Crystal  System  Functional  Remark  Result
Mg substituting for Al at the 180° domain wall on (10-10) in wurtzite AlN  the zigzag inversion boundary IDB*, charge -1, one defect per 185 Å² of wall, wall moving held flat  r2SCAN on r2SCAN+rVV10 geometries  not checked against measurements  activation energy for motion of an equal area of pristine domain wall 6.017 eV
Ca + Bi system (two neutral atoms in free space)  lowest electronic state found, relative to the separate atoms  scalar-relativistic LDA  not checked against measurements  two-body interaction energy at 0.7 Å separation 760.1 eV; two-body interaction energy at 0.8 Å separation 466.6 eV; two-body interaction energy at 0.9 Å separation 299.7 eV; two-body interaction energy at 1 Å separation 198.8 eV
perovskite SrTiO<sub>3</sub> supercell of 4 formula units with 2 Ti replaced by Nb and 1 Sr removed  lowest arrangement found, stress-free, space group C2  DD-PBE0 on r2SCAN+rVV10 geometries  not checked against measurements  calculated energy band gap 3.50 eV
gaseous AlH(OiPr)  name: hydrido(isopropoxo)aluminium  ωB97X-D3(BJ)  -  Hirshfeld atomic charge of Al 0.38 e; Hirshfeld charge of the lone H atom attached to the central Al atom -0.15 e; sum of Hirshfeld atomic charges over the isopropoxido ligand -0.23 e; Al Hirshfeld spin population 0.79; integrated spin density on the monoatomic H ligand of the central Al (Hirshfeld partitioning) 0.13; Hirshfeld spin population (N<sub>α</sub> − N<sub>β</sub>) of the iPrO moiety 0.08
otherwise Cl-terminated Si(001)-(2×1)  reaction Br* + H* → HBr(g) (recombinative desorption) at the two atoms of one dimer (Si-Br and Si-H), 2.36 nm² cell  r2SCAN+rVV10  the saddle may be that of another motion  zero-point correction to the activation barrier -0.05 eV
nitrogen-decorated oxygen vacancy close to the a-Al<sub>2</sub>O<sub>3</sub>/bixbyite-In<sub>2</sub>O<sub>3</sub>(001) interface  4.7 Å into the bixbyite In2O3 from interface 1  HISS  one site in one model; the same calculation in HSE06 missed its lab check  thermodynamic charge transition level ε(+3/+2) above the valence-band maximum of bixbyite In<sub>2</sub>O<sub>3</sub> 1.83 eV; thermodynamic charge transition level ε(+2/0) above the valence-band maximum of bixbyite In<sub>2</sub>O<sub>3</sub> 2.10 eV; thermodynamic charge transition level ε(0/-1) above the valence-band maximum of bixbyite In<sub>2</sub>O<sub>3</sub> 2.50 eV
the gas-phase dissociative ionization e⁻ + Ni(CO)2(thf) → Ni(CO)2⁺ + THF + 2 e⁻  thf: tetrahydrofuran  r2SCAN-D4//ωB97X-D3(BJ)  not checked against measurements; the double hybrid and the other functionals disagree  thermodynamic threshold (T = 0 K) 9.26 eV
InGaZnO<sub>4</sub> in the amorphous state  In atom (bonded to 5 O; to 6 O without the defect; 2.25 Å from the defect) at an O vacancy (charge +2; the missing O was bonded to 3 In and 1 Ga; nearest metals Ga at 2.1 Å, In at 2.3 Å, In at 2.4 Å, In at 2.5 Å and Zn at 3.1 Å)  LAK on r2SCAN geometries  such values missed their lab check, which had only other elements; a learned potential made the glass; includes a lasting rearrangement of the glass  ¹¹⁵In NMR quadrupolar coupling parameter C_Q -176 MHz